Simulation summary

| Formula | Symmetry | Case | Theory | Remark | Result |
|---|---|---|---|---|---|
| hexagonal La2O3 | P-3m1 | Co on La's site, charge -2, spin 1, about C1 symmetry, nucleus: La with 7 O at 2.38 to 2.76 Å, 4.78 Å from the atom with the most spin | HSE | hardly checked against measurements for such a metal; the isotropic part lacks core polarization | ¹³⁹La A-tensor principal component (smallest in magnitude) 3.86 MHz; lanthanum-139 principal hyperfine constant A2 (second largest in magnitude) 3.93 MHz; largest-magnitude principal value of the ¹³⁹La hyperfine tensor 5.96 MHz |
| (O2)_i in a-InGaO (In:Ga = 1:5) | - | located by a void, where at net charge 0 it sits as triplet molecular O2, one end forming a 2.55 Å In–O bond and the other O free of metal bonds | HISS | a learned potential made the glass; not checked against measurements, and a related check on crystals missed; one site in one model; includes a lasting rearrangement of the glass | defect correlation energy U_eff 0.36 eV |
| ordered Hf0.5Zr0.5O2 | #2 | Re_{Zr} center, chemically ordered alloy | DD-RSH-CAM | - | shortest Re–O bond length, q = -4 2.00 Å; displacement of Re from the lattice site in charge state -4 0.55 Å; shortest Re–O bond length, q = -5 2.06 Å; displacement of Re from the lattice site in charge state -5 0.62 Å |
| sinoite (Si2N2O) | - | B_{Si}–B_{Si} center, minimum-energy configuration at every charge state | HSE | the pair may not be bound; not checked against measurements | hydrostatic strain-induced shift in formation energy for charge state q = -2 at ΔV/V = -1.5%, with EF at the valence band maximum -168 meV; hydrostatic strain-induced shift in formation energy for charge state q = -2 at ΔV/V = +1.5%, with EF at the valence band maximum 200 meV; change in defect formation energy at -2% biaxial strain in the (001) plane for charge state -2, with the Fermi level at the VBM -265 meV; change in defect formation energy at +2% biaxial strain in the (001) plane for charge state -2, with the Fermi level at the VBM 490 meV; ΔE^f (q = -2, EF = Ev, σ ∥ [100], ε = -1%) -45 meV; ΔE^f (q = -2, EF = Ev, σ ∥ [100], ε = +1%) 44 meV |
| BN | #216 | N_{B} center, net spin moment: 1 μB for charge +1, 0 μB for charge 0 | DD-r²SCAN | - | ΔQ (+1/0) 0.98 amu^½ Å; largest atom displacement on changing charge state, +1/0 0.23 Å |
| near-interface trivalent silicon (two Si back bonds, one O back bond), SiO2 on Si(001) | - | 1.2 Å into the Si from interface 1, total charge 0, reaction: Si• + H2 → Si-H + H | r²SCAN | one path at one site in one model; the same calculation in HSE06 missed its lab check | energy of the separated products relative to the separated reactants 1.02 eV |
| amorphous HfF4 | - | ligand transfer F* + SiCl3(CH3) → Cl* + SiFCl2(CH3), which hands Cl to a top Hf atom (originally bonded to 6 F), 1.39 nm² slab cell | r²SCAN+rVV10 | one site of one small amorphous model | zero-point vibrational energy correction to the barrier from the adsorbed state 0.00 eV; zero-point energy correction to the transition-state energy, relative to the separated reactants 0.03 eV; change in zero-point energy on adsorption, before reaction 0.03 eV; zero-point contribution to the reaction energy with reactants and products both at infinite separation 0.01 eV |
| F⁻-induced Si–N bond scission in SiF3-N(SiH3)2 (a cluster representing silicon nitride) in water | - | no added explicit waters, c(etchant) = 1 mol dm⁻³, via an associative pathway | ωB97M-V/SMD//B3LYP-D4 | this method missed its lab check; no saddle was found, so a constrained structure stands in for it; with so few waters the separated reactants lie too high, so the etchant seems too reactive | TS2 electronic energy (Si-N bond breaks, vs. free reactants) 29.3 kJ mol⁻¹ |
| gaseous WOCl4(NCMe) | - | name: (acetonitrile)tetrachlorooxotungsten | B2GP-PLYP-D3(BJ)//ωB97X-D3(BJ) | not checked against measurements; the ion may have a lower form | EA_ad (anion is a loosely bound fragment complex) 3.18 eV |
| (100)-oriented CaO with a clean surface | - | ligand transfer O* + CCl4 → O-CCl3* + Cl*, which hands Cl to a top Ca atom (originally bonded to 5 O), 1.37 nm² slab cell | r²SCAN+rVV10 | - | difference in zero-point vibrational energy between the product and the separated reactants 0.04 eV |
| the reaction MoCl5* → MoCl4* + Cl* on Si-terminated tetragonal MoSi2(112) precovered with 6.5 CH3 per nm² | - | 1.24 nm² cell | harmonic transition-state theory on optB88-vdW//rev-vdW-DF2 | the same calculation in rev-vdW-DF2 missed its lab check on clean surfaces' barriers; the surface itself rearranges; includes a transfer of charge that depends on the cell, and is probably overstated; it may split as it lands; the layer has a lower arrangement that the search missed; may include a further rebuilding of the surface; may be too fast, as any rise to the separated fragments isn't counted | 200 °C forward rate constant, log10(k/s⁻¹) 7.4; 300 °C forward rate constant, log10(k/s⁻¹) 8.4; 400 °C forward rate constant, log10(k/s⁻¹) 9.0 |
| F diffusion along the bcc-Mo Σ13 (431)[-111] symmetrical tilt grain boundary | - | - | RPBE | the same calculation in r2SCAN missed its lab check | F interstitial migration barrier along [-111] 0.62 eV; F interstitial migration barrier along [2-57] 1.65 eV |
| GaSb | #216 | substitutional Te on the Sb site at the Ga-core 90° Shockley partial, Burgers vector 1/6⟨112⟩, line along ⟨110⟩, glide plane (111), core structure: glide set, with the double-period reconstruction, one defect per 17.3 Å of line | HSE06 on r²SCAN geometries | not checked against measurements; an electronic state is unsure | ground-state charge of the core-segregated defect with EF at the middle of the band gap 1 e; stable q (bulk site, EF − EV = Eg/2) 1 e |
| the reaction Co(CO)4* → Co(CO)3* + CO* on Si-terminated CoSi2(111) precovered with 5.4 CH3 per nm² | - | 1.12 nm² cell | harmonic transition-state theory on RPBE//rev-vdW-DF2 | the surface itself rearranges; any barrier to entering the layer is left out; only an estimate, as no saddle converged; may be too fast, as any rise to the separated fragments isn't counted | common logarithm of the reaction probability per surface collision from the gas phase at 300 °C, layer blocking not included -8.9 |
| pristine cobalt (0001) substrate | - | surface Co atom (bonded to H and 9 Co; 0.1 Å above the adsorbate-free surface's top heavy atom) beside intact adsorbed SiH(NMe2)3, surface coverage 1.19 nm⁻² | RPBE ΔSCF on r²SCAN+rVV10 geometries | its lab check passed, but had no case like this; at best metastable, as a reacted form is lower; about the mean of a spin-split line | XPS chemical shift of Co 2p3/2 from the substrate component -0.13 eV |
| amorphous Ga-Zn oxide (Ga:Zn = 5:1) | - | metal atom (of those within 4 Å) whose 1s level changes most at interstitial H (charge +1) | LAK ΔSCF on r²SCAN geometries | not checked against measurements; a learned potential made the glass; without the cell's charged background, about 0.2 eV higher per unit of positive charge; some sites include a lasting rearrangement of the glass | min. ΔBE(Zn 2p) (11 Zn sites, vs. mean Zn BE of the defect-free film) -0.57 eV; Zn 2p BE shift vs. the defect-free film's Zn mean (highest of 11 sites occupied by Zn) 0.99 eV; Zn 2p core-level shift (CLS) averaged over the 3 sites with 3 O as bonded neighbours and referenced to the mean Zn binding energy in the defect-free film 0.77 eV; Zn 2p core-level shift (CLS) averaged over the 5 sites with 4 O as bonded neighbours and referenced to the mean Zn binding energy in the defect-free film 0.13 eV; Zn 2p core-level shift (CLS) averaged over the 3 sites with 5 O as bonded neighbours and referenced to the mean Zn binding energy in the defect-free film -0.15 eV |
| 2-atom titanium cluster on the bare (110) surface of rutile TiO2 | - | most stable cluster geometry obtained, surface reaction not included | HSE06+D3(BJ)//r²SCAN+rVV10 | the same calculation in r2SCAN+rVV10 missed its lab check; rests on an intact structure that is metastable against reacting with the surface; the program warned about an electronic state; depends on the slab's thickness | cohesive energy per atom of the adsorbed cluster, including its bonding to the surface, vs. free atoms (positive = bound) 4.61 eV |
| cation-codoped polar orthorhombic ZrO2 containing Mg (3.12% of cation sites) and Nb (6.25% of cation sites) | - | stress-free cell, one SQS of composition Zr29Nb2MgO64, uniform +P to -P reversal, polar ↔ spacer layers | r²SCAN | the same calculation in r2SCAN+rVV10 missed its lab check; another path to the same state is lower; real films switch at far lower fields | Ec (intrinsic, max. path slope, forward) 10.3 MV/cm; Ec,int from the path's maximum slope, backward direction 10.7 MV/cm |
| α-cristobalite SiO2(101) with 4.9 Q³ silanols/nm² | - | Sb atom (in C6H18BiClSbSi2; bonded to 2 Si and Bi) of the adsorbed product of the step O-BiCl2* + Sb(SiMe3)3 → O-BiCl(Sb(SiMe3)2)* + SiMe3Cl (earlier: BiCl3 binds at O-H and loses Cl as HCl), surface coverage 0.61 nm⁻² | r²SCAN on r²SCAN+rVV10 geometries | the product may have lower forms | ground-state Bader charge of Sb -0.50 e |
| an extra Ag atom in amorphous In2O3 | - | charge +2, Fermi level at mid-gap, mean over cells' lowest sites | r²SCAN+rVV10 on r²SCAN geometries | not checked against measurements; a learned potential made the glass | insertion energy relative to bulk Ag 0.28 eV; insertion energy relative to an isolated Ag atom -2.89 eV |
| polar orthorhombic (Pca21) ZrO2 with Y on 3.12% of the cation sites and H on 1.56% of the anion sites | - | at zero stress, single quasirandom Zr31YO63H supercell without domain walls, tensor axes: 1 long axis, 3 along P (P = 0 in fluorite) | LDA | not checked against measurements | C44 85 GPa; C55 90 GPa; C66 126 GPa |
| β-Ga2O3(010) surface without terminating groups | - | etch step PF3(g) → F (on 2 Ga) + PF2 (on 1 Ga and 1 O), with the surface's Ga-O parted (PF3 breaking its P-F bond), A_cell = 1.37 nm² | rev-vdW-DF2//r²SCAN+rVV10 | not checked against measurements; the adsorbed state is a chemically bound adduct; the path starts from an adduct; the surface is metastable, as it has a lower form | ΔE_ads prior to reaction (< 0 when bound) -0.93 eV |
| zincblende Si0.5Ge0.5 | - | Pt_{Si} center, an ordered alloy, charge +1, spin 1/2, about C3v symmetry, nucleus: Si with 4 Ge at 2.40 Å, 7.92 Å from the atom with the most spin, mean of 3 alike | r²SCAN on HSE06 geometries | sensitive to the k-mesh; rough, as it's sensitive to the k-mesh; the isotropic part lacks core polarization | Fermi-contact hyperfine coupling a for silicon-29 -5.28 MHz; axial spin-dipolar term b of the ²⁹Si A-tensor (A∥ = a_iso + 2b) -1.34 MHz |
| interstitial oxygen close to the interface of SiO2 with the (1-100) face of 4H-SiC | - | d = 0.1 Å into a-SiO2 (interface 2), coordination 1 C + 2 Si for charge +2 and 2 Si for charge -2 | HSE | one site in one model; this method missed its lab check | C-13 A_iso for the atom with the most unpaired spin in the +1 charge state 132.9 MHz |